DFT results

compound  symmetry  theory  result
rhombohedral Na4Np3TaN8  #166  r²SCAN  energy above hull 39 meV/atom
hexagonal Sm5Ge3C  #193  r²SCAN  energy above hull 63 meV/atom
Rb2BiF6  P21/c  r²SCAN  energy above hull 64 meV/atom; cohesive energy 3.62 eV/atom; density 4.47 g/cm³; formation energy with spin-orbit coupling -2.548 eV/atom
B-type samarium oxide  -  r²SCAN  energy above hull 14 meV/atom